Q: What does optB88-vdW give for ZnCs2Cl5 [P4/mmm]?
A: The cell volume per atom is 31.4 Å³/atom.

Q: What does rMS-RPBEl give for ordered Mo0.25W0.75 [P2/m]?
A: The cell volume per atom is 15.8 Å³/atom.

Q: What does r²SCAN+rVV10 give for Al2Ni3Ca [P6/mmm]?
A: The cell volume per atom is 14.8 Å³/atom.

Q: What does Tersoff (force field) give for SiGe [P3m1] (at 1.5 GPa)?
A: The cell volume per atom is 20.9 Å³/atom.